Task: estimate the HSE06 result for Ca-site Ag (AgCa) in Cs<sub>2</sub>Ca<sub>2</sub>PAs (P4mm) (1/8 substitution).
Answer: computed widest gap near the Fermi level 1.304 eV, computed gap between filled and empty levels 0.371 eV, net spin moment of the cell 1 μB and largest spin moment on one atom 0.142 μB